Computed values

Within r2SCAN, HfZr2TiN (P4/mmm) is found to have a mean interband ε2 from 800 to 2500 nm of 30.